Computed values

Calculations on Ca5Pd4Rh [P4/mmm] with r2SCAN yield a density of states within about 0.2 eV of the Fermi level of 0.362 states/eV per atom.
Calculations on a (11-20)-oriented Ni4Sn2YZn surface [R-3m] (10.5 Å slab) with LDA yield a density of states within about 0.2 eV of the Fermi level of 0.642 states/eV per atom.
Calculations on the (110) surface of VRuCoGa [F-43m] (4.1 Å film) with r2SCAN (remark: doubtful) yield a density of states within about 0.2 eV of the Fermi level of 0.650 states/eV per atom, a spin polarisation near the Fermi level of -37.81 % and a largest spin moment on one atom of 1.326 μB.
Calculations on a (001)-oriented SbSe8V4 surface [F-43m] (15.3 Å slab) with r2SCAN yield a density of states within about 0.2 eV of the Fermi level of 0.384 states/eV per atom, a spin polarisation near the Fermi level of 70.11 % and a largest spin moment on one atom of 2.058 μB.
With N12, we obtain for a (11-20)-oriented AlNZr6 surface [R-3] (12.6 Å slab) a density of states within about 0.2 eV of the Fermi level of 1.111 states/eV per atom.
With HSE06, we obtain for the (110) surface of ZrTiPd2 [P4/mmm] (6.5 Å film) a density of states within about 0.2 eV of the Fermi level of 0.597 states/eV per atom.
With vdW-DF2, we obtain for hcp tin a density of states within about 0.2 eV of the Fermi level of 0.527 states/eV per atom and a mean Fermi velocity of 11.76 10⁵ m/s.
Calculations on a (110)-oriented Al3FeRh2 surface [P4/mmm] (4.1 Å slab) with r2SCAN yield a density of states within about 0.2 eV of the Fermi level of 0.453 states/eV per atom, a spin polarisation near the Fermi level of -4.44 % and a largest spin moment on one atom of 2.558 μB.